Relaxed structures from a DFT study of these cases:
- Mo(CO)6 adsorbed on a full inhibitor layer of iodoethane (bound by EtI → C2H5* + I*; 1.7 per nm²) on bare TiN(100)
- the reaction Mo(CO)6 → Mo(CO)5* + CO* at a full inhibitor layer of iodoethane (bound by EtI → C2H5* + I*; 1.7 per nm²) on bare TiN(100)
- Mo(CO)6 adsorbed on a full inhibitor layer of iodoethane (bound by EtI → C2H5* + I*; 1.7 per nm²), less one molecule per cell, on bare TiN(100)
- the reaction Mo(CO)6 → Mo(CO)5* + CO* at a full inhibitor layer of iodoethane (bound by EtI → C2H5* + I*; 1.7 per nm²), less one molecule per cell, on bare TiN(100)

They can include metastable forms and reference structures, such as a clean host or a free molecule. Learned potentials proposed many of the starting structures, and made any amorphous part.

A slab (C10H10I2MoN80O6Ti80), relaxed in r2SCAN+rVV10 with the first 80 atoms held:
189
Lattice="13.3585 0 0 0 13.3585 0 0 0 25" pbc="T T F"
N 0 0 6
N 6.679 0 6
Ti 4.676 0.668 6
Ti 11.355 0.668 6
N 2.672 1.336 6
N 9.351 1.336 6
Ti 0.668 2.004 6
Ti 7.347 2.004 6
N 5.343 2.672 6
N 12.023 2.672 6
Ti 3.34 3.34 6
Ti 10.019 3.34 6
N 1.336 4.008 6
N 8.015 4.008 6
Ti 6.011 4.676 6
Ti 12.691 4.676 6
N 4.008 5.343 6
N 10.687 5.343 6
Ti 2.004 6.011 6
Ti 8.683 6.011 6
N 0 6.679 6
N 6.679 6.679 6
Ti 4.676 7.347 6
Ti 11.355 7.347 6
N 2.672 8.015 6
N 9.351 8.015 6
Ti 0.668 8.683 6
Ti 7.347 8.683 6
N 5.343 9.351 6
N 12.023 9.351 6
Ti 3.34 10.019 6
Ti 10.019 10.019 6
N 1.336 10.687 6
N 8.015 10.687 6
Ti 6.011 11.355 6
Ti 12.691 11.355 6
N 4.008 12.023 6
N 10.687 12.023 6
Ti 2.004 12.691 6
Ti 8.683 12.691 6
Ti 0 0 8.112
Ti 6.679 0 8.112
N 4.676 0.668 8.112
N 11.355 0.668 8.112
Ti 2.672 1.336 8.112
Ti 9.351 1.336 8.112
N 0.668 2.004 8.112
N 7.347 2.004 8.112
Ti 5.343 2.672 8.112
Ti 12.023 2.672 8.112
N 3.34 3.34 8.112
N 10.019 3.34 8.112
Ti 1.336 4.008 8.112
Ti 8.015 4.008 8.112
N 6.011 4.676 8.112
N 12.691 4.676 8.112
Ti 4.008 5.343 8.112
Ti 10.687 5.343 8.112
N 2.004 6.011 8.112
N 8.683 6.011 8.112
Ti 0 6.679 8.112
Ti 6.679 6.679 8.112
N 4.676 7.347 8.112
N 11.355 7.347 8.112
Ti 2.672 8.015 8.112
Ti 9.351 8.015 8.112
N 0.668 8.683 8.112
N 7.347 8.683 8.112
Ti 5.343 9.351 8.112
Ti 12.023 9.351 8.112
N 3.34 10.019 8.112
N 10.019 10.019 8.112
Ti 1.336 10.687 8.112
Ti 8.015 10.687 8.112
N 6.011 11.355 8.112
N 12.691 11.355 8.112
Ti 4.008 12.023 8.112
Ti 10.687 12.023 8.112
N 2.004 12.691 8.112
N 8.683 12.691 8.112
Ti 4.662 0.646 10.217
Ti 11.338 0.64 10.248
N 2.672 1.34 10.246
N 9.355 1.34 10.243
Ti 0.68 2.037 10.227
Ti 7.364 1.995 10.23
N 5.342 2.672 10.244
N 12.022 2.666 10.248
Ti 3.317 3.35 10.224
Ti 10.031 3.366 10.226
N 1.329 4.009 10.245
N 8.016 4.004 10.241
Ti 6.02 4.702 10.216
Ti 12.693 4.686 10.23
N 4.008 5.343 10.241
N 10.687 5.344 10.232
Ti 1.991 5.972 10.221
Ti 8.688 6.001 10.223
N 0.001 6.682 10.243
Ti 4.689 7.341 10.216
Ti 11.347 7.323 10.232
N 2.668 8.014 10.242
N 9.351 8.016 10.247
Ti 0.645 8.688 10.231
Ti 7.341 8.662 10.236
N 5.345 9.349 10.245
Ti 3.358 10.044 10.214
Ti 10.034 10.044 10.244
N 1.335 10.688 10.24
Ti 6 11.36 10.224
Ti 12.668 11.373 10.235
Ti 2.016 12.69 10.225
Ti 8.707 12.677 10.246
N 6.686 13.356 10.246
N 0.004 0.012 10.26
N 6.684 6.679 10.261
N 12.019 9.347 10.251
N 8.011 10.68 10.258
N 4.008 12.024 10.257
N 10.688 12.02 10.281
Ti 6.661 0.005 12.242
Ti 2.686 1.335 12.248
Ti 5.353 2.671 12.225
Ti 12.025 2.685 12.234
Ti 8.008 4.012 12.238
Ti 4.018 5.347 12.246
Ti 2.666 8.022 12.22
Ti 1.351 10.691 12.235
Ti 0.016 0.022 12.288
N 4.681 0.685 12.331
Ti 9.336 1.337 12.291
N 10.024 3.346 12.343
N 6.006 4.654 12.312
N 12.677 4.676 12.331
N 2.018 6.021 12.327
N 8.68 6.005 12.316
Ti 0.004 6.672 12.258
N 11.361 7.344 12.343
N 4.654 7.355 12.314
Ti 9.349 8.003 12.251
Ti 5.336 9.342 12.251
Ti 12.051 9.33 12.341
N 3.338 10.003 12.332
N 9.96 9.969 12.299
Ti 7.985 10.681 12.291
N 6.014 11.351 12.329
N 12.769 11.38 12.286
N 2.003 12.701 12.323
N 11.371 0.686 12.353
N 0.674 2.015 12.366
N 7.335 2.007 12.365
N 3.349 3.341 12.373
Ti 6.663 6.679 12.413
N 0.681 8.678 12.378
N 7.339 8.678 12.352
Ti 4.01 12.02 12.41
N 8.66 12.687 12.351
Ti 1.353 4.007 12.526
Ti 10.678 5.334 12.539
Ti 10.718 11.965 12.512
C 11.295 10.846 14.249
O 11.869 9.76 14.375
O 9.328 1.39 14.528
C 1.154 4.281 14.648
H 13.29 6.104 14.582
O 13.286 0.045 14.735
C 10.473 5.448 14.659
H 9.498 7.406 14.737
O 8.021 10.749 14.712
C 9.814 0.406 14.949
H 9.59 4.841 14.901
H 0.377 3.571 14.963
H 1.643 6.375 14.995
H 2.084 3.946 15.125
H 11.331 4.939 15.117
C 0.805 5.685 15.121
H 11.222 7.439 15.146
I 6.381 6.52 15.163
C 10.311 6.847 15.238
I 3.995 12.063 15.173
C 8.883 11.243 15.315
C 12.375 12.996 15.333
Mo 10.591 12.191 15.835
H 0.506 5.732 16.174
H 10.018 6.837 16.294
C 11.343 10.618 17.018
C 10.124 13.093 17.617
O 11.738 9.767 17.655
O 9.875 0.22 18.618

A slab (C10H10I2MoN80O6Ti80), relaxed in r2SCAN+rVV10 with the first 80 atoms held:
189
Lattice="13.3585 0 0 0 13.3585 0 0 0 25" pbc="T T F"
N 0 0 6
N 6.679 0 6
Ti 4.676 0.668 6
Ti 11.355 0.668 6
N 2.672 1.336 6
N 9.351 1.336 6
Ti 0.668 2.004 6
Ti 7.347 2.004 6
N 5.343 2.672 6
N 12.023 2.672 6
Ti 3.34 3.34 6
Ti 10.019 3.34 6
N 1.336 4.008 6
N 8.015 4.008 6
Ti 6.011 4.676 6
Ti 12.691 4.676 6
N 4.008 5.343 6
N 10.687 5.343 6
Ti 2.004 6.011 6
Ti 8.683 6.011 6
N 0 6.679 6
N 6.679 6.679 6
Ti 4.676 7.347 6
Ti 11.355 7.347 6
N 2.672 8.015 6
N 9.351 8.015 6
Ti 0.668 8.683 6
Ti 7.347 8.683 6
N 5.343 9.351 6
N 12.023 9.351 6
Ti 3.34 10.019 6
Ti 10.019 10.019 6
N 1.336 10.687 6
N 8.015 10.687 6
Ti 6.011 11.355 6
Ti 12.691 11.355 6
N 4.008 12.023 6
N 10.687 12.023 6
Ti 2.004 12.691 6
Ti 8.683 12.691 6
Ti 0 0 8.112
Ti 6.679 0 8.112
N 4.676 0.668 8.112
N 11.355 0.668 8.112
Ti 2.672 1.336 8.112
Ti 9.351 1.336 8.112
N 0.668 2.004 8.112
N 7.347 2.004 8.112
Ti 5.343 2.672 8.112
Ti 12.023 2.672 8.112
N 3.34 3.34 8.112
N 10.019 3.34 8.112
Ti 1.336 4.008 8.112
Ti 8.015 4.008 8.112
N 6.011 4.676 8.112
N 12.691 4.676 8.112
Ti 4.008 5.343 8.112
Ti 10.687 5.343 8.112
N 2.004 6.011 8.112
N 8.683 6.011 8.112
Ti 0 6.679 8.112
Ti 6.679 6.679 8.112
N 4.676 7.347 8.112
N 11.355 7.347 8.112
Ti 2.672 8.015 8.112
Ti 9.351 8.015 8.112
N 0.668 8.683 8.112
N 7.347 8.683 8.112
Ti 5.343 9.351 8.112
Ti 12.023 9.351 8.112
N 3.34 10.019 8.112
N 10.019 10.019 8.112
Ti 1.336 10.687 8.112
Ti 8.015 10.687 8.112
N 6.011 11.355 8.112
N 12.691 11.355 8.112
Ti 4.008 12.023 8.112
Ti 10.687 12.023 8.112
N 2.004 12.691 8.112
N 8.683 12.691 8.112
N 0.005 0.007 10.249
N 6.678 0.001 10.242
Ti 4.666 0.651 10.222
Ti 11.353 0.667 10.228
N 2.672 1.338 10.245
N 9.354 1.346 10.242
Ti 0.682 2.037 10.225
Ti 7.351 2.002 10.226
N 5.34 2.677 10.244
N 12.023 2.672 10.243
Ti 3.314 3.349 10.223
Ti 10.029 3.377 10.222
N 1.333 4.01 10.243
N 8.014 4.008 10.245
Ti 6.02 4.706 10.223
Ti 12.697 4.677 10.232
N 4.006 5.345 10.245
N 10.692 5.342 10.24
Ti 1.993 5.987 10.237
Ti 8.692 6.007 10.227
Ti 4.677 7.347 10.227
Ti 11.345 7.316 10.237
N 9.35 8.014 10.246
Ti 0.66 8.682 10.242
Ti 7.337 8.655 10.226
N 12.021 9.338 10.242
N 5.342 9.351 10.246
Ti 3.343 10.032 10.229
Ti 10.035 10.015 10.222
N 1.335 10.687 10.24
N 8.012 10.68 10.241
Ti 12.687 11.347 10.228
Ti 5.992 11.364 10.217
N 10.686 12.023 10.237
Ti 2.019 12.692 10.232
Ti 8.681 12.691 10.22
N 0 6.679 10.25
N 6.682 6.68 10.264
N 2.668 8.013 10.25
N 4.005 12.023 10.257
Ti 9.343 1.331 12.233
Ti 5.354 2.67 12.226
Ti 12.024 2.668 12.234
Ti 8.01 4.014 12.244
Ti 4.013 5.348 12.245
Ti 9.34 8.007 12.244
Ti 5.348 9.354 12.25
Ti 1.337 10.692 12.231
Ti 8.018 10.689 12.226
Ti 10.683 12.029 12.229
Ti -0.001 13.351 12.249
Ti 6.67 13.356 12.245
N 4.68 0.69 12.33
Ti 2.674 1.337 12.258
N 0.66 1.995 12.342
N 3.353 3.344 12.333
N 6.005 4.662 12.336
N 12.7 4.668 12.333
N 8.696 6.005 12.332
Ti 13.355 6.676 12.253
N 4.665 7.354 12.335
Ti 2.676 8.026 12.277
N 7.351 8.699 12.341
Ti 12.01 9.362 12.28
N 3.336 10.019 12.338
N 6.031 11.348 12.314
N 11.351 0.671 12.388
N 7.346 2.005 12.383
N 10.012 3.33 12.353
N 2.003 6.012 12.376
Ti 6.663 6.687 12.409
N 11.346 7.342 12.36
N 0.662 8.684 12.376
N 10.004 10.022 12.356
N 12.689 11.361 12.373
Ti 4.008 12.023 12.383
N 1.997 12.694 12.352
N 8.681 12.69 12.381
Ti 1.349 4.004 12.526
Ti 10.68 5.339 12.531
H 2.079 1.626 14.623
O 11.852 9.419 14.602
C 1.447 3.729 14.66
C 10.887 5.194 14.659
O 2.655 8.314 14.681
H 12.923 5.994 14.789
H 11.086 4.136 14.88
H 3.381 2.776 14.989
H 0.407 3.583 14.984
C 2.317 2.575 15.14
H 1.782 4.667 15.121
H 9.899 5.416 15.087
O 0.549 12.863 15.091
I 6.656 6.661 15.189
I 4.332 12.085 15.189
C 11.949 6.073 15.304
H 11.645 7.118 15.287
C 2.06 9.028 15.361
C 12.684 9.615 15.385
C 0.787 11.879 15.628
H 2.19 2.336 16.202
H 12.154 5.804 16.347
Mo 0.819 10.063 16.616
C 0.594 8.283 17.63
C 2.442 10.622 17.846
C 12.852 10.886 17.97
O 0.43 7.303 18.188
O 3.276 10.902 18.561
O 12.099 11.297 18.72

A slab (C10H10I2MoN80O6Ti80), relaxed in r2SCAN+rVV10 with the first 80 atoms held:
189
Lattice="13.3585 0 0 0 13.3585 0 0 0 25" pbc="T T F"
N 0 0 6
N 6.679 0 6
Ti 4.676 0.668 6
Ti 11.355 0.668 6
N 2.672 1.336 6
N 9.351 1.336 6
Ti 0.668 2.004 6
Ti 7.347 2.004 6
N 5.343 2.672 6
N 12.023 2.672 6
Ti 3.34 3.34 6
Ti 10.019 3.34 6
N 1.336 4.008 6
N 8.015 4.008 6
Ti 6.011 4.676 6
Ti 12.691 4.676 6
N 4.008 5.343 6
N 10.687 5.343 6
Ti 2.004 6.011 6
Ti 8.683 6.011 6
N 0 6.679 6
N 6.679 6.679 6
Ti 4.676 7.347 6
Ti 11.355 7.347 6
N 2.672 8.015 6
N 9.351 8.015 6
Ti 0.668 8.683 6
Ti 7.347 8.683 6
N 5.343 9.351 6
N 12.023 9.351 6
Ti 3.34 10.019 6
Ti 10.019 10.019 6
N 1.336 10.687 6
N 8.015 10.687 6
Ti 6.011 11.355 6
Ti 12.691 11.355 6
N 4.008 12.023 6
N 10.687 12.023 6
Ti 2.004 12.691 6
Ti 8.683 12.691 6
Ti 0 0 8.112
Ti 6.679 0 8.112
N 4.676 0.668 8.112
N 11.355 0.668 8.112
Ti 2.672 1.336 8.112
Ti 9.351 1.336 8.112
N 0.668 2.004 8.112
N 7.347 2.004 8.112
Ti 5.343 2.672 8.112
Ti 12.023 2.672 8.112
N 3.34 3.34 8.112
N 10.019 3.34 8.112
Ti 1.336 4.008 8.112
Ti 8.015 4.008 8.112
N 6.011 4.676 8.112
N 12.691 4.676 8.112
Ti 4.008 5.343 8.112
Ti 10.687 5.343 8.112
N 2.004 6.011 8.112
N 8.683 6.011 8.112
Ti 0 6.679 8.112
Ti 6.679 6.679 8.112
N 4.676 7.347 8.112
N 11.355 7.347 8.112
Ti 2.672 8.015 8.112
Ti 9.351 8.015 8.112
N 0.668 8.683 8.112
N 7.347 8.683 8.112
Ti 5.343 9.351 8.112
Ti 12.023 9.351 8.112
N 3.34 10.019 8.112
N 10.019 10.019 8.112
Ti 1.336 10.687 8.112
Ti 8.015 10.687 8.112
N 6.011 11.355 8.112
N 12.691 11.355 8.112
Ti 4.008 12.023 8.112
Ti 10.687 12.023 8.112
N 2.004 12.691 8.112
N 8.683 12.691 8.112
N 0.001 0.009 10.225
N 6.682 -0.001 10.243
Ti 4.666 0.642 10.218
Ti 11.359 0.655 10.248
Ti 0.674 2.016 10.248
Ti 7.365 1.998 10.232
N 5.342 2.671 10.246
N 12.024 2.67 10.249
Ti 3.315 3.351 10.224
Ti 10.029 3.366 10.227
N 1.33 4.006 10.244
N 8.017 4.006 10.244
Ti 6.022 4.699 10.216
Ti 12.696 4.681 10.233
N 4.009 5.342 10.241
N 10.689 5.343 10.234
Ti 1.992 5.976 10.222
Ti 8.692 6.008 10.229
N 0.002 6.68 10.244
Ti 4.69 7.339 10.215
Ti 11.35 7.317 10.237
N 2.67 8.015 10.243
Ti 0.648 8.685 10.23
Ti 7.345 8.666 10.232
N 5.344 9.349 10.244
Ti 3.35 10.048 10.218
Ti 10.032 10.02 10.241
N 1.334 10.688 10.246
Ti 6.009 11.355 10.222
Ti 12.691 11.374 10.244
Ti 1.994 12.696 10.238
Ti 8.689 12.685 10.236
N 2.672 1.338 10.25
N 9.358 1.339 10.253
N 6.686 6.68 10.262
N 9.355 8.015 10.25
N 12.02 9.348 10.253
N 8.017 10.679 10.252
N 4.007 12.024 10.255
N 10.687 12.021 10.26
Ti 6.675 -0.001 12.241
Ti 5.354 2.668 12.227
Ti 12.024 2.681 12.24
Ti 8.01 4.011 12.243
Ti 4.02 5.348 12.245
Ti 2.67 8.021 12.221
Ti 5.336 9.347 12.248
Ti 1.355 10.685 12.245
N 4.684 0.684 12.328
N 11.352 0.675 12.339
Ti 2.684 1.334 12.252
Ti 9.353 1.336 12.316
N 6.008 4.654 12.31
N 12.677 4.678 12.331
N 2.019 6.022 12.327
N 8.683 6.009 12.319
Ti 0.001 6.677 12.257
N 11.362 7.341 12.347
N 4.656 7.354 12.312
Ti 9.361 8.006 12.257
N 7.344 8.675 12.336
Ti 12.049 9.369 12.317
N 3.338 10.003 12.336
N 10.014 10.004 12.346
Ti 7.995 10.668 12.31
N 6.012 11.35 12.312
N 12.698 11.352 12.334
Ti 10.672 12.016 12.299
N 2.014 12.69 12.318
N 8.669 12.687 12.343
Ti 0 13.353 12.335
N 0.68 2.029 12.363
N 7.338 2.007 12.379
N 3.35 3.34 12.375
N 10.025 3.344 12.354
Ti 6.666 6.685 12.416
N 0.684 8.678 12.371
Ti 4.007 12.022 12.412
Ti 1.354 4.005 12.527
Ti 10.679 5.336 12.548
C 0.148 0.161 14.526
O 9.574 1.161 14.546
O 12.072 9.683 14.532
O 7.844 10.602 14.519
C 1.145 4.276 14.649
H 13.288 6.103 14.58
C 10.464 5.44 14.666
H 9.511 7.412 14.75
H 9.577 4.837 14.902
C 9.96 0.153 15.024
H 0.361 3.573 14.962
H 1.641 6.369 14.996
C 11.472 10.586 15.003
H 2.071 3.937 15.132
H 11.318 4.922 15.124
C 0.801 5.682 15.121
I 6.389 6.527 15.158
H 11.231 7.413 15.178
C 8.726 11.044 15.17
I 3.983 12.084 15.168
C 10.309 6.836 15.255
O 0.288 0.379 15.628
Mo 10.229 11.787 16.015
H 0.5 5.729 16.174
H 10.005 6.821 16.307
C 10.383 10.252 17.397
C 9.181 12.778 17.504
O 10.425 9.396 18.151
O 8.585 13.29 18.332

A slab (C10H10I2MoN80O6Ti80), relaxed in r2SCAN+rVV10 with the first 80 atoms held:
189
Lattice="13.3585 0 0 0 13.3585 0 0 0 25" pbc="T T F"
N 0 0 6
N 6.679 0 6
Ti 4.676 0.668 6
Ti 11.355 0.668 6
N 2.672 1.336 6
N 9.351 1.336 6
Ti 0.668 2.004 6
Ti 7.347 2.004 6
N 5.343 2.672 6
N 12.023 2.672 6
Ti 3.34 3.34 6
Ti 10.019 3.34 6
N 1.336 4.008 6
N 8.015 4.008 6
Ti 6.011 4.676 6
Ti 12.691 4.676 6
N 4.008 5.343 6
N 10.687 5.343 6
Ti 2.004 6.011 6
Ti 8.683 6.011 6
N 0 6.679 6
N 6.679 6.679 6
Ti 4.676 7.347 6
Ti 11.355 7.347 6
N 2.672 8.015 6
N 9.351 8.015 6
Ti 0.668 8.683 6
Ti 7.347 8.683 6
N 5.343 9.351 6
N 12.023 9.351 6
Ti 3.34 10.019 6
Ti 10.019 10.019 6
N 1.336 10.687 6
N 8.015 10.687 6
Ti 6.011 11.355 6
Ti 12.691 11.355 6
N 4.008 12.023 6
N 10.687 12.023 6
Ti 2.004 12.691 6
Ti 8.683 12.691 6
Ti 0 0 8.112
Ti 6.679 0 8.112
N 4.676 0.668 8.112
N 11.355 0.668 8.112
Ti 2.672 1.336 8.112
Ti 9.351 1.336 8.112
N 0.668 2.004 8.112
N 7.347 2.004 8.112
Ti 5.343 2.672 8.112
Ti 12.023 2.672 8.112
N 3.34 3.34 8.112
N 10.019 3.34 8.112
Ti 1.336 4.008 8.112
Ti 8.015 4.008 8.112
N 6.011 4.676 8.112
N 12.691 4.676 8.112
Ti 4.008 5.343 8.112
Ti 10.687 5.343 8.112
N 2.004 6.011 8.112
N 8.683 6.011 8.112
Ti 0 6.679 8.112
Ti 6.679 6.679 8.112
N 4.676 7.347 8.112
N 11.355 7.347 8.112
Ti 2.672 8.015 8.112
Ti 9.351 8.015 8.112
N 0.668 8.683 8.112
N 7.347 8.683 8.112
Ti 5.343 9.351 8.112
Ti 12.023 9.351 8.112
N 3.34 10.019 8.112
N 10.019 10.019 8.112
Ti 1.336 10.687 8.112
Ti 8.015 10.687 8.112
N 6.011 11.355 8.112
N 12.691 11.355 8.112
Ti 4.008 12.023 8.112
Ti 10.687 12.023 8.112
N 2.004 12.691 8.112
N 8.683 12.691 8.112
N 13.357 0.007 10.239
Ti 4.662 0.64 10.217
Ti 11.346 0.644 10.248
N 2.67 1.337 10.245
Ti 0.673 2.018 10.244
Ti 7.366 1.996 10.23
N 5.341 2.67 10.245
N 12.021 2.667 10.25
Ti 3.314 3.351 10.224
Ti 10.028 3.366 10.224
N 1.329 4.006 10.244
N 8.016 4.005 10.242
Ti 6.021 4.7 10.215
Ti 12.695 4.684 10.23
N 4.008 5.342 10.241
N 10.688 5.343 10.232
Ti 1.992 5.973 10.221
Ti 8.691 6.006 10.228
N 0.001 6.68 10.243
Ti 4.69 7.34 10.214
Ti 11.347 7.318 10.235
N 2.669 8.015 10.243
Ti 0.647 8.685 10.228
Ti 7.347 8.666 10.234
N 5.346 9.349 10.244
Ti 3.354 10.048 10.216
Ti 10.039 10.034 10.245
N 1.33 10.686 10.248
N 8.017 10.679 10.248
Ti 6.009 11.357 10.222
Ti 12.675 11.37 10.243
Ti 1.994 12.692 10.238
Ti 8.702 12.682 10.239
N 6.684 13.357 10.243
N 9.357 1.34 10.256
N 6.685 6.68 10.262
N 9.354 8.018 10.251
N 12.021 9.346 10.256
N 4.006 12.023 10.255
N 10.688 12.021 10.283
Ti 6.671 -0.001 12.24
Ti 2.683 1.334 12.245
Ti 5.352 2.668 12.225
Ti 12.019 2.68 12.236
Ti 8.007 4.013 12.241
Ti 4.021 5.347 12.246
Ti 2.671 8.02 12.219
Ti 5.338 9.347 12.249
Ti 1.352 10.684 12.246
N 4.681 0.683 12.329
N 11.351 0.682 12.34
Ti 9.343 1.341 12.342
N 0.68 2.033 12.346
N 10.023 3.348 12.338
N 6.007 4.653 12.305
N 12.674 4.676 12.329
N 2.019 6.021 12.324
N 8.68 6.009 12.317
Ti 0.001 6.675 12.257
N 11.36 7.336 12.344
N 4.655 7.355 12.307
Ti 9.357 8.002 12.258
N 7.344 8.675 12.34
Ti 12.047 9.357 12.34
N 3.336 10.002 12.33
N 10.016 9.999 12.34
Ti 8 10.67 12.304
N 6.015 11.35 12.31
N 12.703 11.348 12.338
N 2.012 12.69 12.318
N 8.666 12.693 12.335
Ti 13.351 13.35 12.346
N 7.334 2.008 12.371
N 3.348 3.34 12.374
Ti 6.664 6.685 12.419
N 0.687 8.674 12.36
Ti 4.008 12.019 12.421
Ti 10.682 12.023 12.416
Ti 1.353 4.008 12.53
Ti 10.679 5.333 12.552
C 0.367 0.388 14.486
O 9.471 1.3 14.499
O 12.11 9.503 14.489
O 7.953 10.649 14.508
C 1.131 4.301 14.644
H 13.273 6.13 14.562
C 10.44 5.414 14.66
H 9.452 7.369 14.724
H 9.569 4.784 14.888
C 8.931 11.147 14.942
H 0.343 3.603 14.957
H 1.628 6.397 14.979
C 11.56 10.408 15.044
C 9.901 0.334 15.056
H 2.051 3.96 15.136
H 11.304 4.916 15.122
C 0.787 5.71 15.104
I 6.342 6.503 15.147
C 10.248 6.805 15.246
H 11.16 7.398 15.195
I 4.004 12.007 15.159
O 0.781 0.835 15.441
Mo 10.543 11.95 15.702
H 0.483 5.763 16.156
H 9.915 6.783 16.289
C 12.111 12.639 16.902
C 9.702 11.529 17.488
O 12.891 12.947 17.677
O 9.166 11.254 18.461

A slab (C4H10I2N80Ti80), relaxed in r2SCAN+rVV10 with the first 80 atoms held:
176
Lattice="13.3585 0 0 0 13.3585 0 0 0 25" pbc="T T F"
N 0 0 6
N 6.679 0 6
Ti 4.676 0.668 6
Ti 11.355 0.668 6
N 2.672 1.336 6
N 9.351 1.336 6
Ti 0.668 2.004 6
Ti 7.347 2.004 6
N 5.343 2.672 6
N 12.023 2.672 6
Ti 3.34 3.34 6
Ti 10.019 3.34 6
N 1.336 4.008 6
N 8.015 4.008 6
Ti 6.011 4.676 6
Ti 12.691 4.676 6
N 4.008 5.343 6
N 10.687 5.343 6
Ti 2.004 6.011 6
Ti 8.683 6.011 6
N 0 6.679 6
N 6.679 6.679 6
Ti 4.676 7.347 6
Ti 11.355 7.347 6
N 2.672 8.015 6
N 9.351 8.015 6
Ti 0.668 8.683 6
Ti 7.347 8.683 6
N 5.343 9.351 6
N 12.023 9.351 6
Ti 3.34 10.019 6
Ti 10.019 10.019 6
N 1.336 10.687 6
N 8.015 10.687 6
Ti 6.011 11.355 6
Ti 12.691 11.355 6
N 4.008 12.023 6
N 10.687 12.023 6
Ti 2.004 12.691 6
Ti 8.683 12.691 6
Ti 0 0 8.112
Ti 6.679 0 8.112
N 4.676 0.668 8.112
N 11.355 0.668 8.112
Ti 2.672 1.336 8.112
Ti 9.351 1.336 8.112
N 0.668 2.004 8.112
N 7.347 2.004 8.112
Ti 5.343 2.672 8.112
Ti 12.023 2.672 8.112
N 3.34 3.34 8.112
N 10.019 3.34 8.112
Ti 1.336 4.008 8.112
Ti 8.015 4.008 8.112
N 6.011 4.676 8.112
N 12.691 4.676 8.112
Ti 4.008 5.343 8.112
Ti 10.687 5.343 8.112
N 2.004 6.011 8.112
N 8.683 6.011 8.112
Ti 0 6.679 8.112
Ti 6.679 6.679 8.112
N 4.676 7.347 8.112
N 11.355 7.347 8.112
Ti 2.672 8.015 8.112
Ti 9.351 8.015 8.112
N 0.668 8.683 8.112
N 7.347 8.683 8.112
Ti 5.343 9.351 8.112
Ti 12.023 9.351 8.112
N 3.34 10.019 8.112
N 10.019 10.019 8.112
Ti 1.336 10.687 8.112
Ti 8.015 10.687 8.112
N 6.011 11.355 8.112
N 12.691 11.355 8.112
Ti 4.008 12.023 8.112
Ti 10.687 12.023 8.112
N 2.004 12.691 8.112
N 8.683 12.691 8.112
N 0.006 0.01 10.245
N 6.679 -0.001 10.243
Ti 4.666 0.643 10.221
Ti 11.348 0.666 10.224
N 2.672 1.338 10.248
N 9.352 1.346 10.244
Ti 0.681 2.038 10.228
Ti 7.351 2.001 10.227
N 5.339 2.673 10.247
N 12.023 2.673 10.245
Ti 3.318 3.349 10.228
Ti 10.031 3.377 10.224
N 1.332 4.008 10.249
N 8.015 4.007 10.244
Ti 6.021 4.702 10.219
Ti 12.696 4.679 10.234
N 4.008 5.343 10.244
N 10.688 5.343 10.239
Ti 1.992 5.971 10.224
Ti 8.689 6.009 10.23
N 0.002 6.678 10.243
Ti 4.687 7.342 10.219
Ti 11.345 7.306 10.228
N 2.672 8.011 10.245
N 9.353 8.013 10.248
Ti 0.662 8.68 10.228
Ti 7.342 8.656 10.233
N 5.345 9.349 10.248
N 12.023 9.339 10.245
Ti 3.351 10.045 10.221
Ti 10.028 10.015 10.226
N 1.337 10.685 10.243
N 8.011 10.678 10.245
Ti 5.997 11.36 10.224
Ti 12.692 11.357 10.224
N 10.687 12.021 10.237
Ti 2.018 12.685 10.222
Ti 8.683 12.688 10.223
N 6.683 6.679 10.265
N 4.008 12.023 10.26
Ti 2.676 1.33 12.25
Ti 9.345 1.332 12.236
Ti 5.352 2.667 12.231
Ti 12.024 2.673 12.237
Ti 8.009 4.013 12.243
Ti 4.02 5.347 12.248
Ti 2.669 8.022 12.226
Ti 12.031 9.359 12.237
Ti 1.346 10.688 12.244
Ti 8.017 10.681 12.235
Ti 10.686 12.023 12.233
Ti 6.673 13.356 12.243
Ti 13.352 13.352 12.233
N 4.682 0.682 12.332
N 6.008 4.653 12.314
N 12.677 4.674 12.333
N 2.017 6.021 12.329
N 8.683 6.01 12.321
Ti 0.002 6.676 12.255
N 4.657 7.356 12.318
N 11.364 7.351 12.343
Ti 9.356 8.007 12.258
Ti 5.342 9.35 12.253
N 3.335 10.004 12.338
N 6.027 11.349 12.337
N 1.988 12.696 12.328
N 11.354 0.668 12.384
N 0.667 2 12.376
N 7.347 2.003 12.387
N 3.347 3.337 12.375
N 10.021 3.333 12.37
Ti 6.667 6.686 12.412
N 0.671 8.681 12.385
N 7.352 8.692 12.362
N 10.023 10.016 12.382
N 12.692 11.356 12.385
Ti 4.007 12.021 12.409
N 8.684 12.688 12.382
Ti 1.353 4.003 12.525
Ti 10.682 5.338 12.536
H 13.314 6.112 14.584
C 1.158 4.278 14.65
C 10.498 5.501 14.661
H 9.507 7.45 14.726
H 9.611 4.907 14.919
H 0.374 3.578 14.967
H 1.669 6.367 14.998
H 2.085 3.935 15.127
H 11.355 4.998 15.128
C 0.825 5.686 15.125
H 11.243 7.503 15.096
I 6.404 6.517 15.169
C 10.334 6.907 15.219
I 3.944 12.079 15.175
H 0.526 5.733 16.178
H 10.068 6.92 16.281
